DFT results

- a-SiO2 surface at a coverage of 4.1 OH/nm², band of the antisymmetric C-H stretch of CH3 bonded to O (4 modes per cell) at the reacting site after the step O-H* + Si(nPr)(OMe)3 → O-Si(nPr)(OMe)2* + MeOH, cell area 1.5 nm²: r2SCAN+rVV10 (remark: such values missed their lab check in r2SCAN+rVV10; one small patch, and a learned potential made the glass; the product may have lower forms) intensity-weighted band center in the harmonic approximation 3095 1/cm, ν_anh (Morse estimate) 2966 1/cm, harmonic band position after H → D exchange 2297 1/cm
- Ti-doped tetragonal Hf0.5Zr0.5O2 (P42/nmc) with 6.25% of the cation sites substituted, +2% biaxial strain relative to the polar phase's (111) plane, lowest-energy orientation for this phase, one Hf15Zr15Ti2O64 SQS cell: r2SCAN+rVV10 (remark: the tetragonal cell is distorted, and is tetragonal only on average) average effective coordination number of Ti 5.0, average bond distance of Ti to its bonded neighbors 1.932 Å, average effective coordination number of Hf 6.1, average bond distance of Hf to its bonded neighbors 2.108 Å, average effective coordination number of Zr 6.6, average bond distance of Zr to its bonded neighbors 2.152 Å
- gas-phase dissociation As(NMe2) → As + NMe2: CCSD(T)//ωB97X-D3(BJ) (remark: not checked against measurements; a ground state's spin is unsure) ΔE_diss(0 K) 2.10 eV
- amorphous InGaZnO4 with a low mass density of 5.24 g cm⁻³, Ga atom (with a share of the trapped electrons; neighbours O at 1.85, 1.85 and 1.87 Å; nearest metal Zn at 2.55 Å; 1.63 Å from the defect) at an O vacancy (charge 0; the missing O was bonded to 1 Ga and 2 Zn; nearest metals Zn at 1.4 Å, Zn at 1.6 Å, Ga at 1.6 Å, Zn at 3.5 Å and Ga at 3.6 Å): r2SCAN ΔSCF (remark: not checked against measurements; a learned potential made the glass) core-electron binding energy shift ΔCEBE of Ga 2p from the Ga mean in the defect-free film -0.59 eV
- Si–O bond cleavage in Si(OH)F2-OSiH3 (a cluster model of SiO2) by HF2⁻ in aqueous solution, 3 additional explicit water molecules, 1 M etchant, associative mechanism: ωB97M-V/SMD//B3LYP-D4 (remark: this method missed its lab check; in ωB97M-V/SMD it lies below a neighboring minimum, so is no barrier from that side) Gibbs energy ΔG of transition state 3 (hydrogen transfer step) with respect to infinitely separated reactants at 25 °C 1.6 kJ/mol
- gaseous ZrCl(OMe)2, name: chlorodimethoxozirconium: ωB97X-D3(BJ) Zr partial atomic charge (Hirshfeld) 0.66 e, Cl partial atomic charge (Hirshfeld) -0.27 e, q_Hirshfeld per OCH₃ ligand -0.20 e, unpaired spin population on zirconium from Hirshfeld analysis 0.95, unpaired spin population on chlorine from Hirshfeld analysis 0.02, Hirshfeld spin population ρs of each OCH₃ ligand 0.01
- CHCCHO(a) → CHCCH(a) + O(a) on the Cu(111) facet: RPBE//rev-vdW-DF2 energy barrier for the surface reaction from the adsorbed initial state 1.95 eV, transition-state energy relative to the gas-phase reactant 1.25 eV
- the gas-phase dissociation TaMeCl4⁺ → TaMeCl3 + Cl⁺: ωB97M-V//ωB97X-D3(BJ) (remark: not checked against measurements) energy change on dissociation at 0 K 7.62 eV
- Ti substituting for one Ta atom at a depth of 4.2 Å in Si-terminated TaSi2(10-12): RPBE on rescaled rev-vdW-DF2 geometries (remark: the same calculation in rev-vdW-DF2 missed its lab check on pure metals) substitutional formation energy E_form (Ti supplied by solid titanium, Ta removed to solid tantalum) -0.17 eV
- hexagonal La2O3 (P-3m1), vanadium (V, which isn't a vacancy) on La's site, in its lowest form at each charge: DD-r2SCAN (remark: not checked against measurements) relaxation volume for q = +1, EF at the VBM -1.4 Å3, relaxation volume in charge state +1 with the Fermi level at the conduction band minimum -0.9 Å3
- gaseous Hf(NCO)4, name: tetrakis(isocyanato)hafnium: ωB97X-D3(BJ) E_ZPE 1.446 eV
- c-In2O3, C-for-O substitution neighboring a H interstitial defect, C1 geometry, q = +1: RPBE at r2SCAN's lattice H–C bond length at the defect 1.111 Å
- orthorhombic NiSi(100) surface (Pnma, no. 62), outer planes as cut: Si/Ni/Ni/Si at depths of 0.0/0.9/1.0/1.9 Å, axes: 5.2 × 3.4 × 5.6 Å: r2SCAN+rVV10//rev-vdW-DF2 (remark: not checked against measurements) vacuum work function 5.0 eV; vs lab value: NiSi (Pnma): work function = 4.84 eV
- aqueous cleavage of the Si-H bond of Si(OH)-H on an edge of a ten-atom cage cut from silicon and capped with H, as on a (100) face (a cluster model of silicon) by water, 3 additional explicit water molecules, pure water, associative mechanism: LC-ωPBE-D3(BJ)/SMD//B3LYP-D4 (remark: this method missed its lab check; the change with temperature is unreliable) base-10 logarithm of the per-bond Eyring rate (s⁻¹) in neat water at 80 °C -4.1, base-10 logarithm of the per-bond Eyring rate (s⁻¹) in neat water at 160 °C -2.7
- coherent epitaxial Au film on Al(111): r2SCAN+rVV10 (remark: this method missed its lab check on wetting) incremental formation energy per atom of layer 1 vs. unstrained bulk metal (negative values indicate wetting) -0.23 eV, layer 2 addition energy per atom, relative to the equilibrium bulk metal -0.01 eV, layer 3 addition energy per atom, relative to the equilibrium bulk metal 0.06 eV, energy per unit area to cover the bare substrate with one monolayer taken from the bulk metal -0.55 J m-2, energy released per atom on forming the first monolayer from free gas-phase atoms (positive if exothermic) 4.05 eV, energy per film atom to move the first monolayer from on top of the substrate to just below its top layer -0.02 eV
- cyclo[C(CHCH)CHCHCHCHCH](ads) + O(ads) → cyclo[C(CHC)CHCHCHCHCH](ads) + OH(ads) on Ru(10-15): r2SCAN+rVV10//rev-vdW-DF2 (remark: not checked against measurements) reaction energy with each species adsorbed separately -0.09 eV
- adsorbed ruthenium cluster of 4 atoms on the clean W-terminated WC(0001) surface, no reaction with the surface: r2SCAN+rVV10 (remark: this method missed its lab check; a larger cell may hold a lower, longer shape) energy of the heaped or upright form less the flat-lying form 2.34 eV
- Si(100) 2×1 with both atoms of every dimer bearing one H, etch step (*Ge)(*Si)(*SiH)SiF + HF(g) → (*Si)(*SiH)SiF2 + *GeH (HF breaking the Si-Ge back bond; Ge in place of one of the site's Si neighbours), 1.18 nm² surface cell: transition-state theory on ωB97M-V//r2SCAN+rVV10 (remark: r2SCAN+rVV10 missed its lab check on barriers) common logarithm of the reaction frequency per free site in s⁻¹ at 25 °C, gas supplied at 1 Torr -18.1, common logarithm of the reaction frequency per free site in s⁻¹ at 250 °C, gas supplied at 1 Torr -9.1, common logarithm of the reaction frequency per free site in s⁻¹ at 600 °C, gas supplied at 1 Torr -4.1, log10 of the surface reaction rate constant in s⁻¹ at 25 °C, from the adsorbed state -14.1, log10 of the surface reaction rate constant in s⁻¹ at 250 °C, from the adsorbed state -2.8, log10 of the surface reaction rate constant in s⁻¹ at 600 °C, from the adsorbed state 3.2
- amorphous phase of In-Ga-Zn-O with 1:3:6 cation stoichiometry, O atom (neighbours Ga at 1.82 Å (which has 4 O), Zn at 1.90 Å (4 O), Ga at 2.06 Å (5 O)), sample 3, generated by quenching, no defect introduced, smeared by 1 eV, energy axis anchored to the peak position measured for ZnO: r2SCAN with half a core hole (remark: not checked against measurements; a learned potential made the glass) X-ray absorption cross-section σ at O K-edge peak 1 of 3 0.84 Mb, cross section at the 2nd of 3 maxima in the O K-edge NEXAFS 1.13 Mb, σ_abs at the 3rd of 3 O K-edge peaks 0.73 Mb
- P21/c monoclinic phase of HfO2 with Al dopants at 6.25% of cation sites and charge-neutralizing O vacancies at 1.56% of sites, 0% biaxial strain relative to the polar phase's (001) plane, lowest-energy orientation for this phase, one Hf30Al2O63 SQS cell: DFT (r2SCAN) (remark: not checked against measurements) ΔE relative to the polar Pca2_1 film -43.8 meV per formula unit
- β-Si3N4 (0001) with surface densities of 6.0 nm⁻² for NH2 and 6.0 nm⁻² for NH, surface N atom (bonded to 2 Si, and to Ga of the adsorbate; 1.4 Å below the adsorbate-free surface's top heavy atom) beside the adsorbed product of the step N-H* + GaEt3 → N-GaEt2* + C2H6, coverage = 0.67/nm2: r2SCAN on r2SCAN+rVV10 geometries (remark: the product may have lower forms) N Bader charge (ground state) -2.13 e, atoms-in-molecules (AIM) charge on N with the core vacancy present and its charge counted -1.63 e
- the reaction H2* + F* → HF* + H* on Mo(110) precovered with 10.7 F per nm², 1.12 nm² cell: r2SCAN+rVV10//rev-vdW-DF2 (remark: the same calculation in rev-vdW-DF2 missed its lab check on clean surfaces' barriers; an adsorbed state may be short-lived; the layer rearranges into a higher form than its reference, and a lower one may exist; the layer has a lower arrangement that the search missed) activation barrier from reactants adsorbed at infinite separation 1.04 eV
- lithium–zinc neutral-atom pair in isolation, lowest electronic state found, relative to the separated-atom limit: scalar-relativistic Hartree-Fock (remark: not checked against measurements) interaction potential at an internuclear distance of 2.2 Å 0.731 eV, interaction potential at an internuclear distance of 2.4 Å 0.395 eV, interaction potential at an internuclear distance of 2.6 Å 0.212 eV
- O dangling bond (backed by one Si) with added H near the interface of SiO2 on Si(001) (model 2), 3.8 angstroms inside the SiO2 (amorphous) from interface 2: hybrid DFT (HSE06) (remark: one site in one model; its depth differs with its charge; a lower structure may be missing; this method missed its lab check) ΔE_pass (molecular H2 reference, EF at Si midgap, negative if exothermic) -2.21 eV
- gas-phase reaction SiI4 → SiI2 + I2: ωB97M-V//PBE0-D3(BJ) (remark: not checked against measurements) ΔrH(298 K) 270.6 kJ/mol
- AlN (wurtzite), La content 33.3% of cation sites, (0001) film, εxx = εyy = -3%, single SQS cell (Al32La16N48): r2SCAN+rVV10 average Bader charge per Al atom 2.47 e, average Bader charge per La atom 1.78 e, average Bader charge per N atom -2.24 e
- wurtzite GaN with 4.17% Mg and 4.17% Zr on the cation sublattice, σ = 0, single SQS configuration, Ga44Mg2Zr2N48: hybrid DFT (HSE06) (remark: this method missed its lab check) computed VBM–CBM gap (counting any defect levels) 3.2 eV
- amorphous In-Ga-O with In:Ga = 1:2, O atom (bonded to 1 In and 3 Ga at 1.88 to 2.34 Å), non-defective cell, melt-quench realization 1: LAK on r2SCAN geometries (remark: such values missed their lab check; a learned potential made the glass) C_Q(¹⁷O) -2.83 MHz
- solid In(C10H18NO2)2Cl (C10H18NO2 has SMILES CCOCCCN=C(C)C=C(C)[O-]), molecular solid in P21/c, primitive cell of 4 formula units, assumed to pack like the corresponding gallium compound: r2SCAN-D4//rev-vdW-DF2 (remark: the same calculation in rev-vdW-DF2 missed its lab check on differences between like compounds) electronic sublimation energy (no vibrational corrections) 164.7 kJ/mol, latent heat of sublimation at 298 K, estimated by subtracting 2RT from the static energy 159.7 kJ/mol, D4 contribution to ΔE_sub (static) 104.4 kJ/mol
- the gas-phase dissociative electron attachment e⁻ + RuF2(OH) → RuF(OH) + F⁻: B2GP-PLYP-D3(BJ)//ωB97X-D3(BJ) (remark: not checked against measurements) thermodynamic threshold (T = 0 K) 0.11 eV
- diamond-cubic Ge (Fd-3m), vacancy of Ge, at the measured lattice, charge 0, atom: Ge with 3 Ge at 2.52 to 2.53 Å, 2.0 Å from the defect: r2SCAN ΔSCF (remark: such values missed their lab check; the ground state's spin is unsure; one k-point can split like atoms by about 0.3 eV) EB(Ge 2p) − EB(Ge 2p, perfect crystal) -0.80 eV, Ge 2p initial-state CLS vs. defect-free bulk -0.76 eV, screening contribution to the Ge 2p binding-energy shift with respect to the pristine crystal -0.04 eV
- atomic N adsorbed on fluorinated wurtzite ZnO(10-10), with 11.9 F per nm², adsorbate loading of 0.75 per nm²: RPBE-D3//r2SCAN+rVV10 (remark: not checked against measurements; the surface is metastable, as it has a lower form; a bond of the surface opens) adsorption energy (negative if bound) -1.84 eV, adsorption energy with respect to 1/2 N2(g) 3.22 eV